Simulation summary

crystal  space group  functional  calculated band gap [eV]
orthorhombic ScBeC₂  Amm2  r²SCAN  0.00